| Compound | Space group | System | Functional | Remark | Result |
|---|---|---|---|---|---|
| CoNi2In3 | No. 164 | - | MS1 | doubtful: it includes the strain energy of another functional's geometry | formation energy -0.07 eV/atom |
| TaNb | Pmm2 | - | r2SCAN | - | bulk modulus 188 GPa |
| BaSiO3 | No. 166 | +1.5% (0001) biaxial strain, out-of-plane dimension fixed | r2SCAN | - | calculated band gap 3.87 eV |
| La2YIn3S6 | No. 12 | - | PBEsol | - | volume 26.6 Å³/atom |
| In3Ga2As2Sb3 | No. 5 | lattice fixed to that of In3Ga2P2Sb3 | r2SCAN | - | mean distance to the nearest neighbour 2.542 Å; mean distance from the As site to its 4 nearest neighbours 2.572 Å |
| C14H14N4Se6 | No. 2 | - | r2SCAN+D3(BJ) | - | density of states within about 0.4 eV of the Fermi level 0.130 states/eV per atom |
| Ba3Sr3Zn2CdGa3 | No. 44 | - | AM05 | doubtful: it includes the strain energy of another functional's geometry | formation energy -0.27 eV/atom |
| Ga2Te5 | No. 87 | [001]–[100] shear strain: +1.12% | SCAN | doubtful | hole mass (harmonic mean over directions) 0.470 m_e |
| TaNbSi3C5 | No. 156 | -2% strain applied along the [1-100] axis | HSE06 | - | calculated band gap 0.00 eV |
| ordered Mg0.5Cd0.5S | No. 26 | - | HSE06 | - | volume 24.0 Å³/atom |
| RuCu2Al4 | No. 65 | - | HSE06 | - | lowest optical phonon at the zone centre (negative if imaginary) 112.3 cm⁻¹ |
| MnPt4Cd3 | Pmmm | - | PBEsol | without LO-TO splitting | highest zone-center phonon 210 cm-1 |